Simulation summary

When an N dangling bond (backed by two Ga and one Al) near the interface of Si3N4 on the polar faces of Al0.25Ga0.75N (0.9 Å into the Al0.25Ga0.75N from interface 2, the N face, (000-1), of Al0.25Ga0.75N against Si3N4, total charge +1, reaction: N-H + H on an anion → bare N + H2) is calculated with HISS (remark: one path at one site in one model; a lower spin state wasn't relaxed; not checked against measurements), the activated-complex energy relative to an isolated uncharged dangling bond, H2 in vacuum and a hole at the Al0.25Ga0.75N valence-band top is -0.62 eV.